Simulation summary

gaseous Cr(C6H6), name: (benzene)chromium
functional: ωB97M-V without VV10//ωB97X-D3(BJ)
remark: not checked against measurements
average static electronic dipole polarizability: 21.4 Å³

amorphous phase of SrTiO3, reaction Ti-O + NH3 → Ti-NH2 + H-O of one molecule with one Ti-O bond, at one 1.92 Å bond picked as typical, with the attacked Ti bonded to 5 O, and the leaving O to 3 Ti and 2 Sr at angles of 84°, 92°, 102° and 114° to the bond
functional: r2SCAN+rVV10
remark: this method missed its lab check on reaction energies; a learned potential made the glass; other bonds change too; the search is unsure in glasses with a metal; the attacked bond doesn't fully break
energy change on reaction, starting from the free gas and the gas-free glass (negative when favoured): 1.16 eV

bond-breaking step that turns adsorbed C2H5 into adsorbed CH3CH plus hydrogen adatom on Al/Ru-terminated RuAl(110)
functional: RPBE//rev-vdW-DF2
activation barrier relative to the adsorbed reactant: 0.25 eV

diamond (carbon), As at an interstitial site, +1 charge state with 2 unpaired e⁻
functional: PBEsol (partly with r2SCAN force constants) + T-matrix
remark: not checked against measurements; leaves out scattering by the defect's spin or reorientation; from a small supercell, whose images affect the defect strongly
lowest-lying phonon scattering resonance frequency, phase-shift derived, sharp or broad: 6.3 THz

Rh_i in amorphous Zn2SiO4, charge 0 e, most stable site in each amorphous cell, cell-averaged
functional: DFT (r2SCAN)
remark: not checked against measurements; a learned potential made the glass; the glass settled further in some cells
heat of solution relative to bulk Rh: 2.51 eV
solution energy relative to a free Rh atom: -2.89 eV

monoclinic gallium sesquioxide, Nb-on-Ga substitution, on the octahedral Ga site, q = +1, 1 unpaired e⁻, free-carrier scattering neglected, Nd = 1×10²⁰ cm⁻³
functional: r2SCAN + T-matrix and Boltzmann transport
remark: this method missed its lab check on dopants that give free carriers; the defect's scattering is probably a little low; leaves out scattering by the defect's spin or reorientation
average rate of phonon scattering by defects at 1.5 THz: 0.68 ns⁻¹
average rate of phonon scattering by defects at 2 THz: 4.0 ns⁻¹
average rate of phonon scattering by defects at 3 THz: 54 ns⁻¹
average rate of phonon scattering by defects at 4 THz: 45 ns⁻¹
average rate of phonon scattering by defects at 6 THz: 29 ns⁻¹

amorphous ternary oxide containing gallium and zinc in a mole ratio of 1 to 2, Ga atom (bonded to 6 O; to 5 O without the defect; 2.44 Å from the defect) at interstitial H (charge -1; as a hydroxyl; nearest metals Ga at 2.4 Å, Ga at 2.6 Å, Zn at 2.6 Å, Zn at 2.8 Å and Zn at 3.0 Å)
functional: DFT (r2SCAN)
remark: not checked against measurements; a learned potential made the glass; metals trap two of the electrons, and in HSE06 such forms are almost never as stable as charge +1; without the cell's charged background, about 0.2 eV higher per unit of positive charge; with the core hole its sign may differ
Ga 1s binding energy shift in the initial-state approximation, relative to the Ga mean in the pristine film: 0.21 eV
Ga 1s BE shift (initial state only, same atom, defective minus pristine): 0.02 eV

a-In–Ga–Zn–O with cation ratio In:Ga:Zn = 1:2:1, O atom (bonded to 2 In and 1 Ga at 1.83 to 2.18 Å), pristine structure from quench run 5
functional: LAK on r2SCAN geometries
remark: such values missed their lab check; a learned potential made the glass
¹⁷O quadrupolar coupling constant C_Q: 4.25 MHz

reaction of W(CH3)6 gas with 6 O2 gas to form solid tungsten, 6 CO2(g) and 9 H2(g)
functional: optB88-vdW//rev-vdW-DF2
remark: this method missed its lab check, putting depositions too far uphill
reaction energy without zero-point or thermal corrections: -24.39 eV
thermodynamic driving force as ΔG of reaction at 200 °C, each gas at 1 bar: -29.88 eV
thermodynamic driving force as ΔG of reaction at 300 °C, each gas at 1 bar: -30.75 eV
thermodynamic driving force as ΔG of reaction at 400 °C, each gas at 1 bar: -31.65 eV

bare (0001) face of beta-Si3N4, C atom (bonded to 2 H, N and C; C-N 1.50 Å, C-C 1.52 Å) of intact adsorbed Zr(NEtMe)4, coverage 0.67 × 10¹⁴ cm⁻²
functional: r2SCAN ΔSCF on r2SCAN+rVV10 geometries
remark: its lab check passed, but had no case like this; the surface is metastable, as it has a lower form; partly dissociated, with a bond stretched by over 18%
C 1s binding energy (referenced to the vacuum level of the adsorbate-free surface, calibrated to one measured line): 290.64 eV

iridium(IV) oxide (IrO2) [#136], I at an interstitial site, at 1 bar I2, assuming no compound formation
functional: RPBE on rescaled r2SCAN geometries
remark: not checked against measurements; the small cell strains the interstitial, raising its energy
common logarithm of the equilibrium I-to-host atom ratio in solid solution at 100 °C: -120.4
common logarithm of the equilibrium I-to-host atom ratio in solid solution at 400 °C: -69.1
common logarithm of the equilibrium I-to-host atom ratio in solid solution at 800 °C: -45.3

gaseous SnFI3, name: fluorotriiodotin
functional: G0W0@ωB97X-D3(BJ)//ωB97X-D3(BJ)
remark: not checked against measurements
ionisation energy of occupied level 2, counted from the highest, degenerate levels grouped: 10.6 eV
ionisation energy of occupied level 3, counted from the highest, degenerate levels grouped: 10.9 eV
ionisation energy of occupied level 4, counted from the highest, degenerate levels grouped: 12.1 eV
ionisation energy of occupied level 5, counted from the highest, degenerate levels grouped: 14.2 eV
ionisation energy of occupied level 6, counted from the highest, degenerate levels grouped: 14.5 eV
ionisation energy of occupied level 7, counted from the highest, degenerate levels grouped: 16.9 eV

HfZrO4 [Pc], C on O's site next to Si on Hf's site, polar orthorhombic phase, Hf and Zr in alternate (001) planes, charge +1, spin 1/2, on the O site with 2 Hf and 1 Zr at a mean 2.11 Å, about C1 symmetry, nucleus: C with 1 O at 1.44 Å, 1 Si at 1.85 Å and 1 Zr at 2.45 Å, part of the defect and with the most spin
functional: hybrid DFT (HSE06)
smallest-magnitude principal component of the carbon-13 HFC tensor: 31.3 MHz
intermediate-magnitude principal value of the ¹³C hyperfine tensor: 35.8 MHz
¹³C hyperfine tensor eigenvalue with the largest absolute value: 242 MHz
core-polarization contribution to the ¹³C isotropic hyperfine coupling constant: -79.9 MHz

4H-carborundum, Rh-on-Si substitution, 4H polytype, charge -1, spin 1, on the hexagonal site of Si, about Cs symmetry, nucleus: C with 3 Si at 1.83 Å and 1 Rh at 2.08 Å, 2.08 Å from the atom with the most spin
functional: DD-PBE0 on HSE06 geometries
remark: the ground state is unsure
isotropic HFCC for ¹³C: 17.3 MHz
anisotropic ¹³C HFC A_aniso (A∥ = A_iso + 2A_aniso): 6.77 MHz
∫(ρ↑ − ρ↓) dV over the atom's Voronoi cell: 0.175 electrons

layered hexagonal (held flat) AlN with Zn on 16.7% of the cation sites and Zr on 16.7% of the cation sites, clamped to the wurtzite phase's (0001) plane at +2% biaxial strain, one quasi-random Al32Zn8Zr8N48 cell
functional: DFT-LDA
remark: the same calculation in HSE06 missed its lab check
calculated band-gap energy (counting any defect levels): 0.47 eV

zinc monosulfide (ZnS) [#216], substitutional Ca on the Zn site at the (111) intrinsic stacking fault, in the q = 0 charge state
functional: HSE06 on r2SCAN geometries
remark: not checked against measurements
E_seg at the site nearest the fault plane, negative for binding: -0.082 eV

reaction Ni(dmap)2* → Ni(CH3N(CH3)CH2C(CH3)O)(dmap)* + H* on Al/Ni-terminated NiAl(110) precovered with 1.8 CH3CH(CH2)CH3 per nm², 1.64 nm² cell, dmap: 1-dimethylamino-2-propoxide
functional: harmonic transition-state theory on optB88-vdW//rev-vdW-DF2
remark: the same calculation in rev-vdW-DF2 missed its lab check on clean surfaces' barriers; the barrier may be far too high, as the path may not begin at the reactant's lowest pose; may be too fast, as any rise to the separated fragments isn't counted
lg(k_fwd/s⁻¹) at 200 °C: -3.2
lg(k_fwd/s⁻¹) at 300 °C: -0.4
lg(k_fwd/s⁻¹) at 400 °C: 1.6

zinc-blende cadmium monosulfide [#216], Be-on-Cd substitution, dopant-favourable growth limit, (Δμ_Be, Δμ_Cd) = (-0.83, 0) eV with respect to the elements
functional: r2SCAN with HSE06 band edges
remark: not checked against measurements
formation energy at the VBM for charge state +2: 0.73 eV
formation energy at the VBM for charge state 0: 0.57 eV
defect formation energy at mid-gap: 0.57 eV

Cl-covered Ge(001)-2×1, reaction BH3(g) + Cl* → BH2* + HCl(g) (exchange with a surface group; the two bonds swap partners) at a surface Sn atom next to Ge, 2.56 nm² cell
functional: r2SCAN+rVV10
remark: the saddle covers only part of the step
d(B–Sn) at the TS (bond formed): 2.25 Å
d(H–Cl) at the TS (bond formed): 1.64 Å
R(B-H) in the transition-state geometry, bond broken: 1.64 Å
R(Sn-Cl) in the transition-state geometry, bond broken: 2.54 Å
lower bound on ν‡ (imaginary mode, absolute value): 776 cm-1

monoclinic zirconium(IV) oxide, Hf-on-Zr substitution paired with a N-on-O substitution, charge +2, spin 1/2, on the O site with 3 Zr at a mean 2.09 Å, about C1 symmetry, nucleus: Hf with 6 O at 2.06 to 2.25 Å and 1 N at 2.24 Å, part of the defect, 2.24 Å from the atom with the most spin
functional: PBEsol on HSE06 geometries
∫(ρ↑ − ρ↓) dV over the atom's Voronoi cell: -0.002 electrons

amorphous ternary oxide containing gallium and zinc in a mole ratio of 2 to 1, O atom (of a hydroxyl; neighbours Ga at 1.90 Å (which has 4 O), Ga at 1.93 Å (4 O); H at 1.000 Å; 1.0 Å from the defect) at interstitial H (charge +1; as a hydroxyl; nearest metals Ga at 2.4 Å, Zn at 2.5 Å, Ga at 2.5 Å, Ga at 2.6 Å and Zn at 3.3 Å), 1 eV smearing, energy calibration from the experimental ZnO peak position
functional: r2SCAN with half a core hole
remark: such values missed their lab check; a learned potential made the glass
O K-edge XANES onset energy at σ = 0.25 Mb: 534.31 eV
spectral centroid Ec of the oxygen K-edge absorption in the range 528 to 548 eV: 540.55 eV
O K-edge XANES peak energy (peak 1 of 3): 536.3 eV
O K-edge absorption peak energy (2nd of 3 peaks): 539.1 eV
O K-edge XANES peak position (peak 3 of 3): 540.2 eV

InGaZnO4 (amorphous), O atom (of a hydroxyl; neighbours In at 2.21 Å (which has 6 O), In at 2.22 Å (6 O), Ga at 2.23 Å (5 O); H at 0.965 Å; 0.96 Å from the defect) at interstitial H (charge +1; as a hydroxyl; nearest metals Ga at 2.6 Å, In at 2.7 Å, In at 2.7 Å, Ga at 3.0 Å and Zn at 3.4 Å), 1 eV smearing, energy calibration from the experimental ZnO peak position
functional: r2SCAN with half a core hole
remark: such values missed their lab check; a learned potential made the glass; includes a lasting rearrangement of the glass
O K-edge XANES onset energy at σ = 0.25 Mb: 533.54 eV
spectral centroid Ec of the oxygen K-edge absorption in the range 528 to 548 eV: 540.33 eV
O K-edge XANES peak energy (peak 1 of 3): 536.1 eV
O K-edge absorption peak energy (2nd of 3 peaks): 540.0 eV
O K-edge XANES peak position (peak 3 of 3): 546.0 eV

ZrO2/SiO2 on a (001)-oriented silicon substrate, O atom (bonded to 1 Si at 1.61 Å and 1 Zr at 2.05 Å with an angle of 95°; 2.1 Å from the defect's centre; 2.4 Å into the amorphous SiO2 from the SiO2/ZrO2 interface nearest the channel's upper face) at interstitial H (charge -1; 2.8 Å into the amorphous SiO2 from the Si/SiO2 interface at the channel's upper face) in a stack
functional: HSE06 ΔSCF
remark: atoms' shifts narrowly missed their lab check; one small model of the interface; atoms move off their sites
O 1s core-level shift relative to the mean binding energy inside the defect-free amorphous SiO2 on the channel's upper face: -2.26 eV

pristine CuO(111) surface, reaction Cu* + Hacnac(g) → Cu(acnac)* + H* (on O) (acnac = 4-iminopent-2-en-2-olate) at a top Cu atom (originally bonded to 3 O), cell area 1.39 nm²
functional: HSE06-D3(BJ)//r2SCAN+rVV10
remark: not checked against measurements; r2SCAN+rVV10 distorts this crystal's cell
ΔE_rxn for the ligand-uptake step: -2.06 eV